surface-hydroxylated α-Al2O3(0001) with bridge-bonded OH at an areal density of 15.3 nm⁻², band of the O-H stretch of hydrogen-bonded OH bonded to two Al (one mode per cell) at the reacting site before the step Ru(chd)(CO)3 → Ru(chd)(CO)2* + CO (chd = 1,3-cyclohexadiene), 1.4 nm² cell by rev-vdW-DF2 (remark: not checked against measurements) → IR intensity per cell with the field normal to the surface 0.2 km/mol
alpha-quartz SiO2(10-10) carrying 7.6 vicinal silanols per square nanometre, band of the Si-O stretch of OH bonded to Hf and Si (2 modes per cell) at the reacting site after the step O-H* + HfCl4 → O-HfCl3* + HCl, 1.3 nm² cell by r2SCAN+rVV10 (remark: not checked against measurements; the product may have lower forms) → IR intensity per cell with the field normal to the surface 46 km/mol
amorphous InGaZnO4 with 6.9 OH per nm², band of the Ga-O stretch of O bonded to Ga and Si (mixed with the Si-O stretch of O bonded to Ga and Si; 2 modes per cell) at the reacting site after the step O-H* + O-SiH3* → (O)2SiH2* + H2 (earlier: SiH3(NiPr2) binds at O-H and loses NiPr2 as HNiPr2), 1.2 nm² cell by PBEsol (remark: not checked against measurements; one small patch, and a learned potential made the glass; the product may have lower forms; rough, from few k-points) → per-cell infrared absorption intensity summed over x and y in the surface plane 71 km/mol
H-terminated Si(110) (apart from the reaction site), band of the Si-Cl stretch of Cl bonded to Si (one mode per cell) at the reacting site before the step Cl* + H* → HCl(g) (at two bonded surface atoms (Si-Cl and Ge-H)), 1.3 nm² cell by PBEsol (remark: not checked against measurements) → IR intensity per cell with the field normal to the surface 13 km/mol
AlN(10-10) surface with each top-layer Al capped by one NH2 and each top-layer N by one H, band of the bend of NH bonded to Al and Hf (mixed with the Al-N stretch of NH2 bonded to Al; the higher in wavenumber of 2 such; one mode per cell) at the reacting site after the step N-H* + N-Hf(NH2)3* → (N)2Hf(NH2)2* + NH3 (earlier: HfCl4 binds at N-H and loses Cl as HCl, then NH3 replaces the grafted group's Cl with NH2, releasing HCl (three times)), 0.9 nm² cell by rev-vdW-DF2 (remark: not checked against measurements; the product may have lower forms) → IR intensity per cell with the field normal to the surface 12 km/mol
NH2/NH-terminated β-Si3N4(10-10) (4.5 NH2 nm⁻², 4.5 NH nm⁻²), band of the bend of NH bonded to two Si (mixed with the rock of CH3 bonded to N; 2 modes per cell) at the reacting site after the step N-H* + Hf(NMe2)4 → N-Hf(NMe2)3* + HNMe2, 1.3 nm² cell by PBEsol (remark: not checked against measurements; the product may have lower forms) → IR intensity per cell with the field normal to the surface 0.5 km/mol
hydroxylated monoclinic HfO2(-111) with terminal and bridging OH densities of 2.3 and 2.3 nm⁻² respectively, band of the bend of OH bonded to two Hf (the 2nd highest in wavenumber of 4 such; one mode per cell) at the reacting site before the step O-H* + O-MoO2Cl* → (O)2MoO2* + HCl (earlier: MoO2Cl2 binds at O-H and loses Cl as HCl), 1.3 nm² cell by PBEsol (remark: not checked against measurements; other bonds also changed, which the equation doesn't show) → IR intensity per cell with the field normal to the surface 1.6 km/mol
bare Mo(110), band of the scissor of CH2 bonded to C and three Mo (one mode per cell) at the reacting site before the step Et* → CH2=CH2* + H* (earlier: Et is adsorbed alone), 1.1 nm² cell by PBEsol (remark: not checked against measurements) → IR intensity per cell with the field normal to the surface 2.8 km/mol
bare anatase TiO2(101), band of the Mo-O stretch of O bonded to Mo and two Ti (one mode per cell) at the reacting site before the step MoO2Cl* → MoO2* + Cl* (earlier: MoO2Cl2 dissociates at its bond to Cl), 1.2 nm² cell by PBEsol (remark: not checked against measurements) → IR intensity per cell with the field normal to the surface 58 km/mol